| formula | space group | theory | remark | result |
|---|---|---|---|---|
| InBiSeS2 | P21/m | HSE06 with spin–orbit coupling | - | undoped conductivity over relaxation time (900 K) 0.0032 ×10¹⁸ per Ω m s |
| AlLaGe | I41md | HSE06 with spin–orbit coupling | - | undoped conductivity over relaxation time (a, 300 K) 40 ×10¹⁸ per Ω m s; undoped conductivity over relaxation time (a, 600 K) 55 ×10¹⁸ per Ω m s; undoped conductivity over relaxation time (a, 900 K) 75 ×10¹⁸ per Ω m s; undoped conductivity over relaxation time (c, 300 K) 25 ×10¹⁸ per Ω m s; undoped conductivity over relaxation time (c, 600 K) 35 ×10¹⁸ per Ω m s; undoped conductivity over relaxation time (c, 900 K) 49 ×10¹⁸ per Ω m s |
| NbKS2 | P63/mmc | r2SCAN with spin–orbit coupling | The undoped crystal's own electrons and holes change the coefficient by 10 μV/K or more up to 10¹⁸ per cm³ at 900 K, and the second set's often at heavier doping and lower temperature too. Those values hang on the gap, and on giving electrons and holes the same relaxation time. r2SCAN usually makes a gap too narrow. HSE06 gives these bands a gap of 1.29 eV | undoped conductivity over relaxation time (600 K) 0.00076 ×10¹⁸ per Ω m s; undoped conductivity over relaxation time (900 K) 0.030 ×10¹⁸ per Ω m s |
| LaTe3 | Cmcm | r2SCAN with spin–orbit coupling | The undoped crystal's own electrons and holes change the coefficient by 10 μV/K or more up to 10²¹ per cm³ at 300 K, up to 10²¹ at 600 K and up to 10²¹ at 900 K, and the second set's often at heavier doping and lower temperature too. Those values, of which some even have their sign reversed, hang on the overlap, and on giving electrons and holes the same relaxation time. r2SCAN can close a real gap. HSE06 gives these bands no gap | undoped conductivity over relaxation time (c, 300 K) 950 ×10¹⁸ per Ω m s; undoped conductivity over relaxation time (c, 600 K) 950 ×10¹⁸ per Ω m s; undoped conductivity over relaxation time (c, 900 K) 950 ×10¹⁸ per Ω m s |
| Bi4SiSe7 | P-3m1 | HSE06 with spin–orbit coupling | - | undoped conductivity over relaxation time (a, 300 K) 0.015 ×10¹⁸ per Ω m s; undoped conductivity over relaxation time (a, 600 K) 0.56 ×10¹⁸ per Ω m s; undoped conductivity over relaxation time (a, 900 K) 2.2 ×10¹⁸ per Ω m s |
| half-Heusler SnPdHf | - | r2SCAN with spin–orbit coupling | The undoped crystal's own electrons and holes change the coefficient by 10 μV/K or more up to 10¹⁹ per cm³ at 600 K and up to 10²⁰ at 900 K, and the second set's often at heavier doping and lower temperature too. Those values, of which some even have their sign reversed, hang on the gap, and on giving electrons and holes the same relaxation time. HSE06 gives these bands a gap of 0.57 eV | undoped conductivity over relaxation time (300 K) 0.00061 ×10¹⁸ per Ω m s; undoped conductivity over relaxation time (600 K) 0.15 ×10¹⁸ per Ω m s; undoped conductivity over relaxation time (900 K) 1.2 ×10¹⁸ per Ω m s |
| AuSiP | R3m | r2SCAN with spin–orbit coupling | The undoped crystal's own electrons and holes change the coefficient by 10 μV/K or more up to 10¹⁹ per cm³ at 900 K, and the second set's often at heavier doping and lower temperature too. Those values hang on the gap, and on giving electrons and holes the same relaxation time. r2SCAN usually makes a gap too narrow. HSE06 gives these bands a gap of 1.34 eV | undoped conductivity over relaxation time (a, 600 K) 0.0018 ×10¹⁸ per Ω m s; undoped conductivity over relaxation time (a, 900 K) 0.083 ×10¹⁸ per Ω m s; undoped conductivity over relaxation time (c, 600 K) 0.0018 ×10¹⁸ per Ω m s; undoped conductivity over relaxation time (c, 900 K) 0.090 ×10¹⁸ per Ω m s |
| HgAg2GeTe3S | Cm | HSE06 with spin–orbit coupling | - | undoped conductivity over relaxation time (best conducting, 300 K) 5.7e-06 ×10¹⁸ per Ω m s; undoped conductivity over relaxation time (best conducting, 600 K) 0.0079 ×10¹⁸ per Ω m s; undoped conductivity over relaxation time (best conducting, 900 K) 0.13 ×10¹⁸ per Ω m s; undoped conductivity over relaxation time (second, 300 K) 4.1e-06 ×10¹⁸ per Ω m s; undoped conductivity over relaxation time (second, 600 K) 0.0054 ×10¹⁸ per Ω m s; undoped conductivity over relaxation time (second, 900 K) 0.086 ×10¹⁸ per Ω m s |